DFT results

When TiNb3C2N2 [P-6m2] is calculated with PBE, the DOS within ~0.2 eV of EF is 0.434 states/eV per atom, the polycrystalline shear modulus in the Voigt-Reuss-Hill approximation is 123.7 GPa, the Young's modulus (Voigt–Reuss–Hill average) is 324.9 GPa, the elastic stiffness coefficient c11 is 535.9 GPa, the elastic stiffness coefficient c12 is 172.7 GPa and the elastic stiffness coefficient c13 is 152.0 GPa. We ran r2SCAN on the scandium indium aluminum nitride ScInAlN3 [Imm2] and found that its conduction-band effective mass is 0.56 m₀. We ran LAK on a two-dimensional (2D) nanosheet of ordered Sb2Se1.5Te1.5 (+3% in-plane biaxial strain) (remark: doubtful) and found that its electron affinity is 4.35 eV. We ran PBE on the gold iron telluride AuFeTe2 [P-3m1] and found that its DOS within ~0.4 eV of EF is 0.828 states/eV per atom and its largest atomic spin magnetic moment is 1.183 μB. When the zirconium nickel silicide ZrNiSi2 [Pmc21] (biaxial ε∥ = +0.5%, (100) plane) is calculated with PBEsol, the cell volume per atom is 14.8 A^3/atom. When ordered Al0.5Ga0.5BN2 [P-42m] is calculated with SCAN (remark: doubtful: it includes the strain energy of another functional's geometry), the E_form is -0.85 eV atom⁻¹. We ran r2SCAN on Ru3Ni3P4 [Pmm2] (+1.6% uniaxial strain along [001]) and found that its DOS within ~0.2 eV of EF is 0.527 states/eV per atom. We ran LDA on RbMg2AsSe [I-4m2] (remark: doubtful) and found that its harmonic mean of the directional hole effective masses is 0.948 m₀. We ran LDA on Al3InN4 [Pm-3m] (-2% uniaxial strain along [110]) (remark: without LO-TO splitting) and found that its highest phonon wavenumber at q = 0 (without LO–TO splitting) is 791 1/cm. We ran PET-OMat-S (machine-learned potential) on Li2Be2CTe [P4mm] (at 20 gigapascals) and found that its cell volume per atom is 10.5 A^3/atom. We ran PET-MAD-S 1.6 (machine-learned potential) on ordered Ge0.625Si0.375 [P3m1] (biaxial ε∥ = +1%, (0001) plane) and found that its cell volume per atom is 22.1 A^3/atom. We ran PBE on ordered Na0.5Li0.5Zr2O4 [F-43m] and found that its DOS within ~0.4 eV of EF is 0.263 states/eV per atom.